Computed values

According to r2SCAN+rVV10, P4/nmm LaOBr(001) on P42/nmc ZrO2(001) has a work of separation W_sep of 0.21 J m⁻², a shortest interatomic distance across the interface of 2.98 Å and an interface dipole potential step ΔV of -0.21 eV.
According to r2SCAN with hybrid band edges, amorphous Ti0.6Be0.4O1.6 on monolayer WS2 (remark: a learned potential made the glass; this method failed its lab check) has a conduction band offset ΔE_c (positive if lower in the semiconductor) of 0.59 eV and a valence band offset ΔE_v (positive if lower in the insulator) of 2.372 eV.
According to r2SCAN+rVV10, a Mg₃Sb₂(101̄1)/ScNiBi(100) stack has a work of separation W_sep of 1.34 J m⁻², a shortest interatomic distance across the interface of 2.45 Å and an interface dipole potential step ΔV of -0.54 eV.
According to dielectric-dependent hybrid r2SCAN, CdZnTe2 (space group P-4m2) has a calculated band gap E_g with spin–orbit coupling (SOC) of 1.83 eV.
According to r2SCAN+rVV10, the ZrSSe/MoSeS vdW heterojunction has an interlayer adhesion energy of 15.58 meV/Å², a vdW gap width of 3.394 Å and a potential step due to the interface dipole of 0.006 eV.
Experimentally, the interface of GaN with Si3N4 has a conduction band offset of 2.5 eV (Si3N4's edge is the higher, MBE film, in situ XPS). Experimentally, the interface of Si3N4 with GaN has a valence band offset of 0.5 eV (Si3N4's edge is the higher). At the r2SCAN+rVV10 with HSE06 band edges level, P31c Si3N4(10-10) on F-43m GaN(110) shows a valence band offset ΔE_v (positive if lower in the substrate) of -0.45 eV and a conduction band offset ΔE_c (positive if lower in the substrate) of 2.69 eV.
According to r2SCAN+rVV10, a Pd₃B(001)/Sb₂S₃(100) stack has a shortest interatomic distance across the interface of 1.86 Å and an interface dipole potential step ΔV of 0.27 eV.
According to r²SCAN, the interface between Sc₃Si₅ and Si(111), with interfacial C has an interfacial energy of 0.89 J m⁻².
At the r2SCAN+rVV10 level, MoS2 on Cu2WS4 shows an interlayer adhesion energy of 14.59 meV/Å², a vdW gap width of 3.253 Å and a potential step due to the interface dipole of 0.032 eV.
At the r2SCAN with HSE06's opening level, SiO₂(amorphous)/HfO₂(largely crystalline) with a layer of 50% Cs–50% Hg mixed oxide (remark: a learned potential made the glass) shows a calculated bandgap (slab calculation) of 3.012 eV.
According to a dielectric-dependent hybrid+SOC, a β-Al₀.₅In₀.₂₅Ga₁.₂₅O₃/β-(AlₓGa₁₋ₓ)₂O₃ (x = 0.375) heterostructure, strained to β-Al₀.₇₅Ga₁.₂₅O₃ (010) has a conduction band offset ΔE_c (positive if lower in the first layer) of 0.623 eV, a calculated E_g(first layer) of 5.239 eV and a calculated E_g(second layer) of 5.973 eV.
At the r2SCAN+rVV10 with HSE06 band edges level, the Gd₃BiO₃(001)/SiO₂(110) [I4̄2d] heterointerface (remark: 4f levels left out) shows a valence band offset ΔE_v (positive if lower in the substrate) of 6.39 eV and a conduction band offset ΔE_c (positive if lower in the substrate) of -0.82 eV.
According to r2SCAN+rVV10 with HSE06 band edges, the GdNbO₄(221̄)/BiO₂(111) heterointerface (remark: 4f levels left out) has a valence band offset ΔE_v (positive if lower in the substrate) of -0.32 eV and a conduction band offset ΔE_c (positive if lower in the substrate) of 2.55 eV.
According to r2SCAN+rVV10 with HSE06 band edges, Mg₃Sb₂(101̄1) contacted by WTe₂(001) (remark: this method failed a lab check: a barrier's change between two metals on one substrate) has an electron barrier height of 0.78 eV and a hole barrier height of -0.27 eV.
At the r2SCAN+rVV10 level, a TiSi(001)/RbAu(110) stack (remark: this method failed a lab check: work of separation) shows a work of separation W_sep of 1.10 J m⁻².
At the r2SCAN+rVV10 level, a CdZnTe₂(100) [zincblende (110)]/SiC(110) [F4̄3m] stack shows a work of separation W_sep of 1.16 J m⁻², a shortest interatomic distance across the interface of 2.05 Å and an interface dipole potential step ΔV of -0.37 eV.
At the r2SCAN+rVV10 level, a CaF₂(111)/graphene stack (remark: this method missed its lab check) shows an out-of-plane static dielectric constant of the film of 6.91.
At the r2SCAN+rVV10 level, a Pd₃B(001)/K(110) stack shows a work of separation W_sep of 1.42 J m⁻², a shortest interatomic distance across the interface of 3.09 Å and a V_CPD of 2.63 eV.
At the r²SCAN level, the largely disordered NiSr/amorphous HfSiO₄ interface, with 7 interfacial O atoms per nm² (remark: a learned potential made the glass) shows a Φ_m of the separated electrode of 2.557 eV.
At the r²SCAN level, the Sb₃La/amorphous HfO₂ interface (remark: a learned potential made the glass; this method failed a lab check: effective work function on HfO₂) shows an eWF of 3.752 eV.
At the r²SCAN level, Te_Ge or Te_Si substitutional defect at the PtSi(110)/Si₀.₅Ge₀.₅(111) interface (at a coverage of 0.63 × 10¹⁴ atoms cm⁻²) (remark: a nearly equal site gives another shift; the reference site may not be converged; an idealized interface; this method failed its lab check) shows an impurity segregation energy (interface minus bulk Si₀.₅Ge₀.₅) of -1.84 eV and an impurity segregation energy (interface minus bulk PtSi) of -2.72 eV.
According to r2SCAN+rVV10, a NiAl(110)/Ti₃Ge(110) stack has a work of separation W_sep of 2.98 J m⁻², a shortest interatomic distance across the interface of 2.43 Å and a V_CPD of 1.22 eV.
According to r2SCAN+rVV10, a LaZn₅(112̄1)/SrCaSi(100) stack has a shortest interatomic distance across the interface of 2.57 Å and an interface dipole potential step ΔV of 1.92 eV.
At the r2SCAN+rVV10 level, Pmmn TaNi3(100) on F-43m AlAs(110) shows a shortest interatomic distance across the interface of 2.31 Å and an interface dipole potential step ΔV of 0.39 eV.
According to r2SCAN with HSE06 band edges, the interface between WP₂ and GaN(101̄0) (remark: this method failed its lab check) has an electron barrier height of 0.35 eV and a hole barrier height of 2.81 eV.
At the r2SCAN+rVV10 with HSE06 band edges level, MgSe₂(100) contacted by Bi(011̄2) (remark: this method failed a lab check: a barrier's change between two metals on one substrate) shows an electron barrier height of 0.98 eV and a hole barrier height of 1.69 eV.
According to r2SCAN+rVV10, a DyCl₃(001)/hexagonal GaN(101̄0) stack has a work of separation W_sep of 0.48 J m⁻², a shortest interatomic distance across the interface of 2.34 Å and an interface dipole potential step ΔV of 1.72 eV.
According to r²SCAN, Au2Pb on GaN(000-1) has an interfacial energy of 1.17 J m⁻².
At the r2SCAN+rVV10 level, an YVO₄(100)/cubic HfO₂(111) stack shows a work of separation W_sep of 1.21 J m⁻², a shortest interatomic distance across the interface of 2.12 Å and an interface dipole potential step ΔV of 0.34 eV.
According to r²SCAN, interstitial O at the NiSi(212)/Si(001) interface (at a coverage of 0.56 × 10¹⁴ atoms cm⁻²) (remark: another sort of site lies lower; the contact is strongly strained; an idealized interface; this method failed its lab check) has an interfacial segregation energy (Si bulk reference) of -0.82 eV and an impurity segregation energy (interface minus bulk NiSi) of -3.19 eV.
At the HSE06 level, C-for-Si substitution at the TiSi₂(010)/Si(001) interface, TiSi₂ in the C54 phase (at a coverage of 1.35 × 10¹⁴ atoms cm⁻²) (remark: another sort of site lies lower; the contact is strongly strained; an idealized interface; the same calculation in r2SCAN failed its lab check) shows a substitutional impurity energy in the bulk of the silicon, referenced to the principal interfacial site of 1.09 eV, an energy for Si-site substitution in the third atomic layer of Si with respect to the main interfacial site of 0.55 eV, a dopant energy on the Si lattice site in the second Si atomic layer from the interface, relative to the primary interface site of 0.00 eV, an E(interstitial at interface) − E(main interface site) of -0.38 eV and a relative substitution energy, Si site, C54-TiSi₂ bulk, vs. main interface site of 3.25 eV.
At the r2SCAN+rVV10 level, Sn(100) on top of molybdenum disilicide-structured MoSi₂(001) shows a work of separation W_sep of 1.64 J m⁻², a W_ad (capped at 2γ_metal) of 1.19 J m⁻², a θ_c of 0 degrees and an interfacial spacing d of 2.46 Å.